Calculated properties

CoAuGeSi (Pmn21, orthorhombic) (-1.2% biaxial strain in the (010) plane) was studied in GGA-PBEsol, where its volume per atom equals 14 Å^3/atom.

Within PET-OMAD-S (machine-learned potential), RuPdNi2Si4 (Pm, monoclinic) (+0.75% uniaxial strain along [010]) is found to have a volume per atom of 13 Å^3/atom.

Within r²SCAN, KBiHf2O6 (Pmm2, orthorhombic) (+1.5% uniaxial strain along [010]) is found to have a volume per atom of 14 Å^3/atom.

Ga6Sb5Bi (P-4m2, tetragonal) was studied in PET-OMAD-S (machine-learned potential), where its volume per atom equals 29 Å^3/atom.